formula  space group  case  functional  remark  result
the gas-phase protolysis Mo(CH3O)2Cl3 + CH3OH → Mo(CH3O)3Cl2 + HCl  -  -  PW6B95-D3(BJ)//ωB97X-D3(BJ)  the same calculation in ωB97M-V missed its lab check on activation energies; the saddle lies below the separated products  enthalpy of the doublet transition state relative to the separated reactants at 298 K -11.1 kJ/mol
the reaction SiCl3N(C(CH3)(NCH(CH3)2))(CH(CH3)2)* → iPr-amd* + SiCl3* on Ni/Si-terminated NiSi(010) (axes b < a < c)  -  iPr-amd: N,N'-diisopropylacetamidinate  harmonic transition-state theory on rev-vdW-DF2  this method missed its lab check on barriers; a lower, chelated state may have been missed; the path may rise further; only an estimate, as no saddle converged  decadic logarithm of the forward rate coefficient in s⁻¹ at 200 °C 1.7; decadic logarithm of the forward rate coefficient in s⁻¹ at 300 °C 3.5; decadic logarithm of the forward rate coefficient in s⁻¹ at 400 °C 4.8
amorphous oxide of In and Ga in the atomic ratio 2:1  -  O atom (bonded to 2 In and 2 Ga; to 1 In and 2 Ga without the defect; 3.45 Å from the defect) at interstitial H (charge +1; as a hydroxyl; nearest metals In at 2.6 Å, In at 2.8 Å, In at 2.8 Å, Ga at 3.3 Å and In at 3.6 Å)  r²SCAN  such values missed their lab check; a learned potential made the glass  oxygen-17 quadrupolar coupling C_Q 3.24 MHz; EFG asymmetry parameter η 0.53
a-In–Ga–Zn–O with cation ratio In:Ga:Zn = 1:4:1  -  O atom (bonded to 3 In; 2.74 Å from the defect) at interstitial H (charge +1; as a hydroxyl; nearest metals Ga at 2.2 Å, Zn at 2.4 Å, Ga at 2.7 Å, In at 2.8 Å and In at 2.9 Å)  LAK on r2SCAN geometries  such values missed their lab check; a learned potential made the glass  oxygen-17 quadrupolar coupling C_Q 5.33 MHz
Si  Fd-3m  As on an interstitial site at the Frank sessile partial dislocation of interstitial type, Burgers vector 1/3⟨111⟩, line along ⟨110⟩, fault plane (111), core structure: 5/7 ring, with every atom fourfold, one defect per 15.4 Å of line  r²SCAN  this method missed its lab check  Eb to the dislocation (Eb > 0 attractive), EF at midgap, q_core = +1, q_bulk = 0 2.71 eV; binding energy to the dislocation in charge state +1 (positive = attractive) 2.95 eV; binding energy to the dislocation in charge state 0 (positive = attractive) 2.67 eV; binding energy to the dislocation in charge state -1 (positive = attractive) 2.61 eV
2×1-reconstructed Si0.5Ge0.5(100) surface, one Cl per dimer atom  -  etch step (*Ge)GeCl3 + *Ge-Cl → *Ge + *Ge + GeCl4(g) (GeCl4 leaving, with a neighbour's Cl; once the site has reacted with 2 Cl2), site where one germanium atom initially binds three chlorine atoms at 2.17, 2.17 and 2.18 Å and a second germanium at 2.57 Å, in-plane cell area 1.22 nm²  RPBE//r2SCAN+rVV10  r2SCAN+rVV10 missed its lab check on barriers; a lower path may exist; includes the strain of a crowded layer; one random arrangement of the alloy  E_act relative to an intermediate state 0.19 eV; transition-state energy relative to the adsorbed products 2.23 eV
Ruddlesden-Popper Ba4Ti3O10  -  (001) film at 0% biaxial strain, space group Fmm2, the ideal Ruddlesden-Popper cell's axes a ≤ b, single domain at 0 K and fixed strain  r2SCAN+rVV10 with PBEsol's Born charges and ε∞  this method missed its lab check; the cell is polar, so this may be a frozen ferroelectric's response  mean zero-frequency dielectric permittivity ε(0) 45.7; zero-frequency dielectric constant for E ⊥ film plane 38.0; static dielectric constant ε0 in the a direction 49.6; static εr along b 49.6; static permittivity εc 38.0
wurtzite GaN  P63mc  Mn on Ga's site, charge +1, spin 3/2, about Cs symmetry, nucleus: N with 1 Mn at 1.88 Å and 3 Ga at 2.00 to 2.01 Å, 1.88 Å from the atom with the most spin  r2SCAN on HSE06 geometries  in a test radical the isotropic part was over 25% off the all-electron value  ¹⁴N isotropic hyperfine coupling constant -2.13 MHz; axial part b of the ¹⁴N hyperfine interaction (A∥ = a_iso + 2b) -1.74 MHz
(101) face of α-cristobalite (SiO2) bearing 4.9 single silanols (≡Si–OH) per square nanometre  -  reaction O-BCl2* + H2O2 → O-BCl(OOH)* + HCl (co-reactant's ligand exchange; following O-H* + BCl3 → O-BCl2* + HCl; the grafted B is bonded to one O of the surface), slab area 1.63 nm² per cell  transition-state theory on HSE06-D3(BJ)//r2SCAN+rVV10 with a CCSD(T) cluster correction  r2SCAN+rVV10 missed its lab check on barriers  log10 surface reaction rate constant (s⁻¹, from the adsorbed state, 300 °C) 8.7; log10 surface reaction rate constant (s⁻¹, from the adsorbed state, 400 °C) 9.3
adsorbed CH3N(CH3)CH2CH2NCH2 on Al-terminated NiAl(100)  -  -  rev-vdW-DF2  this method missed its lab check  adsorption energy (negative values indicate binding) -3.41 eV; formation energy referenced to gas-phase CH4, NH3 and H2 2.78 eV
antipolar Pbca-HfO2 with 6.25% of the host cations replaced by lanthanum and 1.56% of the oxygen sites left vacant to compensate  -  epitaxially strained to the (001) plane of the polar phase at +3% biaxial strain, in its own lowest-energy orientation, single Hf30La2O63 SQS  r2SCAN+rVV10  not checked against measurements  pseudocubic short-axis length 4.910 Å; second-longest pseudocubic lattice parameter 5.195 Å; longest pseudocubic axis 5.421 Å
zinc blende AlP  F-43m  phosphorus-site tellurium  r²SCAN  -  Q_Bader(Te), q = +1 -1.49 e
Nb(CH3)3Cl2(ads) → Nb(CH2)(CH3)2Cl2(ads) + H(ads) on NbSi2(10-12) (Si termination, Cl precoverage 7.8 nm⁻²)  -  cell cross-section 1.53 nm^2  harmonic transition-state theory on rev-vdW-DF2  this method missed its lab check on clean surfaces' barriers; the surface itself rearranges; an adsorbed state may be short-lived; the layer has a lower arrangement that the search missed; the layer rearranges into a higher form than its reference, and a lower one may exist; may be too fast, as any rise to the separated fragments isn't counted  decadic logarithm of the forward rate coefficient in s⁻¹ at 200 °C -9.2; decadic logarithm of the forward rate coefficient in s⁻¹ at 300 °C -6.3; decadic logarithm of the forward rate coefficient in s⁻¹ at 400 °C -4.2
zinc blende GaSb  -  palladium interstitial  r2SCAN+rVV10 with HSE06 band edges  a lower state may be missing; a further charge may be stable  only stable charge state 0.00 e
AlTi2N  P63/mmc  titanium-site manganese  optB86b-vdW on r2SCAN geometries  not checked against measurements  dissolution energy of Mn with elemental bulk Mn and Ti as reference states 1.98 eV
SiO2/GaN(1-100) interface with a nearby nitrogen vacancy  -  depth 3.3 Å in GaN from interface 1, 4 Ga nearest neighbours  TASK  one site in one model; a metastable level in HSE06; the same calculation in HSE06 missed its lab check  thermodynamic charge transition level ε(+3/+2) referenced to the GaN valence band maximum 0.17 eV; thermodynamic charge transition level ε(+2/+1) referenced to the GaN valence band maximum 0.02 eV
diffusion of the pair of substitutional Cl and a vacancy on Si sites along the coincidence interface of tetragonal MoSi2(110) with N-terminated TiN(111)  -  4:9 coincidence cell, rotation angle 0.1°, TiN strained by 0.9% and 0.6%  RPBE  the same calculation in r2SCAN missed its lab check; an idealized interface  energy of the defect at the boundary minus that of the same defect in bulk MoSi2 -2.87 eV
a C vacancy near the interface of SiO2 on 4H-SiC(1-100)  -  2.1 Å into the 4H-SiC from interface 2, at a site bonded to 4 Si  r²SCAN  one site in one model; shallow levels aren't counted; the defect moves or rebonds away from this site  equilibrium charge state for EF = E_VBM of 4H-SiC 2 e; thermodynamically stable charge state with the Fermi level at the 4H-SiC CBM -2 e
ZrSi2  Cmcm  vacancy-assisted beryllium migration, on Si's site, paired with a Si vacancy, axes c < a < b  RPBE on r2SCAN geometries  not checked against measurements; activation energies built on it missed their lab check  energy barrier for migration parallel to [001] 1.23 eV; upper bound on the migration barrier for three-dimensional diffusion 1.58 eV; peak energy of the highest impurity–vacancy exchange step, measured from the most strongly bound impurity–vacancy pair 1.23 eV
reaction Hf(cyclo[C(CH2)CHCHCHCH])* → Hf* + cyclo[C(CH2)CHCHCHCH]* on Hf/N-terminated HfN(100)  -  -  optB88-vdW//rev-vdW-DF2  the same calculation in rev-vdW-DF2 missed its lab check; DFT didn't follow the whole path  ETS − EIS, with the adsorbed reactant as initial state 1.56 eV
MoN  Pnma  Na migration by the vacancy mechanism, on Mo's site, paired with a vacancy of Mo, axes b < c < a, rich limits set by the pure elements or spontaneous vacancies, ignoring other compounds  RPBE on r2SCAN geometries  the same calculation in r2SCAN missed its lab check; the perfect host can distort, which makes this less sure; a structure wasn't relaxed in its final electronic state; diffusion in real samples may be far faster  activation energy of diffusion with equilibrium vacancies, Mo-rich 2.96 eV; activation energy of diffusion with equilibrium vacancies, N-rich 2.52 eV
clean (100) face of germanium with p(2×2)-ordered buckled dimers  -  gain peak (mostly the antisymmetric C-H stretch of CH3 bonded to N) in the infrared difference spectrum (after less before, reacting groups only, field normal to the surface, 20 cm-1 line width) of the step Hf(NEtMe)4 → Hf(NEtMe)3* + NEtMe*, supercell cross-section 1.3 nm²  r2SCAN+rVV10  not checked against measurements; the product may have lower forms  IR intensity increase ΔI per cell, as one line of the same peak height 13 km/mol
V_O near the a-Al2O3/a-SiO2 interface  -  0.5 Å into the amorphous SiO2 from interface 1, total charge 0, reaction: the O vacancy + H2 → 2 H on its cations  HISS + transition-state theory with a kT/h prefactor  one path at one site in one model; not checked against measurements  log₁₀ of the forward reaction rate (s⁻¹) including zero-point energy at 125 °C -19.9; log₁₀ of the forward reaction rate (s⁻¹) including zero-point energy at 400 °C -6.3; zero-point-corrected log10 of the reverse reaction rate in s⁻¹ at 125 °C -23.6; zero-point-corrected log10 of the reverse reaction rate in s⁻¹ at 400 °C -8.4
B4 ZnO  -  zinc-site iron, spin-polarized, total moment 5 μB at charge state +1 and 4 μB at charge state 0  DD-r2SCAN  such values missed their lab check  vertical photoionization energy for electron emission from charge state 0 1.32 eV; Eem for hole capture at q = 0 (vertical, if radiative) 2.03 eV